Simulation summary

monoclinic Na₃LiNiSeO₆ (space group C2)
functional: r2SCAN+U
m_e*: 0.57 m₀

monoclinic Rb₃Y₂ScO₆ (space group C2/m)
functional: r2SCAN meta-GGA
m_e*: 0.62 m₀

orthorhombic La₃N₂Br₃ (space group Cmcm)
functional: r2SCAN+rVV10
m_e*: 1.20 m₀

orthorhombic Rb₂PdSb₂ (space group Cmcm)
functional: r2SCAN+rVV10
m_e*: 0.67 m₀

PtAuCl4 (space group P-1)
functional: r2SCAN+rVV10
m_e*: 2.30 m₀

monoclinic Na₃TbDy₂O₆ (space group C2/m)
functional: r2SCAN meta-GGA
m_e*: 0.44 m₀

monoclinic SrCa₃Cu₂O₆ (space group Cm)
functional: r2SCAN meta-GGA
m_e*: 2.10 m₀

orthorhombic CaMg₂Ti₂O₇ (space group Imm2)
functional: r2SCAN meta-GGA
m_e*: 2.30 m₀

monoclinic Tl₃AtF₂ (space group P2₁/m)
functional: r2SCAN+rVV10
m_e*: 0.50 m₀

tetragonal Eu₂CuO₄ (space group I4/mmm)
functional: r2SCAN meta-GGA
m_e*: 0.90 m₀

Na2AgOsCl8 (space group P2/m)
functional: r2SCAN+rVV10
m_e*: 5.30 m₀

monoclinic C₁₂H₁₅NO (space group P2₁)
functional: r2SCAN+rVV10
m_e*: 20.00 m₀

triclinic Lu(ClO₄)₃·3H₂O (space group P1̄)
functional: r2SCAN+rVV10
m_e*: 0.65 m₀

orthorhombic BaSrZnSe₃ (space group Pnma)
functional: r2SCAN+rVV10
m_e*: 0.47 m₀

tetragonal Cs₂AgAuBr₂Cl₄ (space group I4/mmm)
functional: r2SCAN+rVV10
m_e*: 0.44 m₀

monoclinic calcium pyroniobate (space group C2/m)
functional: r2SCAN meta-GGA
m_e*: 3.80 m₀

rhombohedral Li₇SbO₆ (space group R3)
functional: r2SCAN meta-GGA
m_e*: 0.69 m₀

rhombohedral chromium sesquiselenide (space group R3̄c)
functional: r2SCAN meta-GGA
m_e*: 1.40 m₀

hydroboracite (CaMgB₆O₈(OH)₆·3H₂O)
functional: r2SCAN meta-GGA
m_e*: 0.60 m₀

orthorhombic K₂PtICl₃ (space group Amm2)
functional: r2SCAN+rVV10
m_e*: 0.65 m₀

triclinic La₆TcBr₁₀ (space group P1̄)
functional: r2SCAN+rVV10
m_e*: 4.10 m₀

Ba2Fe2P2N (space group C2/m)
functional: r2SCAN meta-GGA
m_e*: 1.30 m₀

CsCoMnCl6 (space group C2)
functional: r2SCAN+U+rVV10
m_e*: 10.00 m₀

cubic PtSnSe (space group P2₁3)
functional: r2SCAN meta-GGA
m_e*: 1.40 m₀

monoclinic lithium propanoate (space group P2₁/c)
functional: r2SCAN+rVV10
m_e*: 4.00 m₀

monoclinic Ba₅(AsO₄)₂(SO₄)S (space group Pm)
functional: r2SCAN meta-GGA
m_e*: 0.52 m₀

trigonal BaInSb (space group P3m1)
functional: r2SCAN+rVV10
m_e*: 0.36 m₀

trigonal LiVTeO₆ (space group P3̄1c)
functional: r2SCAN meta-GGA
m_e*: 1.10 m₀

trigonal Li₂OsBr₆ (space group P3̄1m)
functional: r2SCAN+rVV10
m_e*: 5.70 m₀

tetragonal Ti₃Ni₄As₄ (space group I4̄2m)
functional: r2SCAN meta-GGA
m_e*: 1.60 m₀

orthorhombic tellurium(IV) oxide (space group Ima2)
functional: r2SCAN meta-GGA
m_e*: 0.62 m₀

CePaN2Te (space group I4mm)
functional: r2SCAN meta-GGA
m_e*: 0.86 m₀